Computed values

Calculations on a defect pair of Mg on the In site and Ga on the In site (Mg_In–Ga_In) in cubic indium sesquioxide (charge 0, spin 1/2, on the In site with 6 O at a mean 2.18 Å and the In site with 6 O at a mean 2.19 Å, about C1 symmetry, nucleus: In with 6 O at 2.13 to 2.29 Å, 4.7 Å from the atom with the most spin) with PBEsol on HSE06 geometries (remark: a lower, rearranged state exists; the isotropic part lacks core polarization) yield an A_iso(¹¹⁵In) of -79.6 MHz and a ¹¹⁵In dipolar hyperfine coupling T (A∥ = A_iso + 2T) of 4.40 MHz.